First-principles data

ordered Cs0.5Rb0.5AuH3 (space group I-4m2) was studied in optPBE-vdW (remark: doubtful), where its electron band mass equals 0.47 m0.